[r2SCAN+rVV10] CaTlBi2 (P4/mmm): average energy of a set of vacancies = 0.57 eV
[DFT-r2SCAN] tetragonal AlCd3Ag4 (P4/mmm): average energy of a set of vacancies = 0.19 eV
[DFT-r2SCAN] trigonal Ni2ScLaSi2 (P-3m1): average energy of a set of vacancies = 2.07 eV
[DFT-r2SCAN] cubic AlVMn2 (Fm-3m): average energy of a set of vacancies = 1.96 eV
[DFT-r2SCAN] hexagonal Ni6HfGe4 (P-6m2): average energy of a set of vacancies = 0.89 eV
[DFT-r2SCAN] monoclinic Al7Co2Fe2 (C2/m): average energy of a set of vacancies = 1.04 eV
[DFT (LDA)] PdAl (P213): average energy of a set of vacancies = 1.79 eV
[DFT-r2SCAN] triclinic AlFe4Tc (P-1): average energy of a set of vacancies = 1.74 eV